formula & system & method & remark & result \\
\hline
amorphous InGaZnO4 with a low mass density of 4.75 g cm⁻³ & Ga atom (bonded to 4 O at 1.82 to 1.87 Å) (the lower in coupling of 2 such), no defects, quench #5 & r2SCAN with semicore states & such values missed their lab check; a learned potential made the glass & quadrupole coupling C_Q of ⁷¹Ga -13.8 MHz \\
amorphous mixed oxide of indium, gallium and zinc in the atomic proportions 2:1:1 & Ga atom (bonded to 6 O; 3.88 Å from the defect) at an O vacancy (charge +2; the missing O was bonded to 2 Ga and 1 Zn; nearest metals Zn at 2.0 Å, Ga at 2.2 Å, Ga at 2.3 Å, Ga at 2.5 Å and Ga at 3.3 Å) & r²SCAN & such values missed their lab check; a learned potential made the glass & quadrupole coupling C_Q of ⁷¹Ga -25.2 MHz; field-gradient asymmetry η 0.56 \\
amorphous mixed oxide of indium, gallium and zinc in the atomic proportions 1:4:1 & Ga atom (bonded to 4 O at 1.82 to 1.88 Å), no defects, quench #1 & HSE06 on r2SCAN geometries & such values missed their lab check; a learned potential made the glass & quadrupole coupling C_Q of ⁷¹Ga 19.0 MHz \\
amorphous Ga2O3 & Ga atom (bonded to 6 O at 1.91 to 2.25 Å), defect-free, quenched sample 2 & LAK on r2SCAN geometries & such values missed their lab check; a learned potential made the glass & quadrupole coupling C_Q of ⁷¹Ga 17.2 MHz \\